DFT results

| Crystal | Symmetry | System | Method | Result |
|---|---|---|---|---|
| C2N4O4S3 | C2/c, no. 15 | under 1.5 GPa pressure | rVV10 | CBM effective mass 2.59 m₀ |
| BaLa2FeO6 | R-3, no. 148 | - | DFT (PBEsol) | mean atomic volume 14.6 Å³ per atom |
| ScAgSn2Se4 | P1, no. 1 | - | r2SCAN meta-GGA | CBM effective mass 0.75 m₀ |
| Zr4C2AsO | R-3m | - | r2SCAN meta-GGA | density 6.861 g/cm^3; average nearest-neighbour interatomic distance 2.381 Å; cell parameter a 3.391 Å; lattice parameter c 34.99 Å; ⟨dNN⟩ (As site, 6-fold coordination) 2.734 Å |
| LiBa2RuO6 | Fm-3m, no. 225 | - | WC | mean atomic volume 12.9 Å³ per atom |
| TiC (titanium monocarbide) | P63/mmc, no. 194 | under 4 GPa pressure | rMS-RPBEl | N(E) within ~0.2 eV of EF 0.247 states/eV per atom; Fermi velocity averaged over the Fermi surface 4.466 10⁵ m/s |
| Pd5Bi | Cmme, no. 67 | - | HSE06 hybrid DFT | N(E) within ~0.4 eV of EF 0.406 states/eV per atom |
| Sc4Ni3In | R-3m | - | HSE06 hybrid DFT | second-order elastic constant C33 168.6 GPa; second-order elastic constant C44 43.17 GPa; polycrystalline Poisson's ratio ν (Hill average) 0.331; polycrystalline longitudinal elastic wave velocity vl 5.200 km s⁻¹; polycrystalline shear wave velocity 2.612 km s⁻¹; Debye temperature (elastic) 336.7 K |